Calculated properties

At the DFT-LDA level, tetragonal ZnSiN₂ (I-42d) shows a harmonic mean of the directional hole effective masses of 1.228 mₑ. According to rVV10, HfZr2S3Se3 (P3m1) has a harmonic mean of the directional hole effective masses of 0.357 mₑ, a Hill shear modulus of 23.50 GPa, a Young's modulus (Voigt–Reuss–Hill average) of 58.32 GPa, an elastic constant C11 of 120.7 GPa and an elastic constant C12 of 26.39 GPa. At the PBEsol+U level, hexagonal TiSiO₄ (P6₃mc) (remark: doubtful) shows a harmonic mean of the directional hole effective masses of 1.780 mₑ. At the DFT (PBEsol) level, tetragonal CsKPdH₂ (I4mm) shows a harmonic mean of the directional hole effective masses of 1.745 mₑ, a Hill shear modulus of 5.33 GPa, a Young's modulus (Voigt–Reuss–Hill average) of 14.04 GPa, an elastic constant C11 of 27.94 GPa and an elastic constant C12 of 12.75 GPa. According to DFT (PBEsol), tetragonal BeMg₄Se₅ (I-4) has a harmonic mean of the directional hole effective masses of 0.464 mₑ, a Hill shear modulus of 19.23 GPa, a Young's modulus (Voigt–Reuss–Hill average) of 51.43 GPa, an elastic constant C11 of 73.35 GPa and an elastic constant C12 of 39.01 GPa. At the vdW-DF-cx level, Sc2O2S (P-3m1) shows a harmonic mean of the directional hole effective masses of 0.698 mₑ. According to HSE06 hybrid DFT, MgPb2SnSeS3 (Pm) has a harmonic mean of the directional hole effective masses of 0.191 mₑ and a mixing enthalpy with respect to P2/m MgPb₂SnS₄ and P2/m MgPb₂SnSe₄ of 0.726 meV/atom. At the SCAN level, tetragonal FrNa₂AsS₄ (I-42m) shows a harmonic mean of the directional hole effective masses of 1.384 mₑ.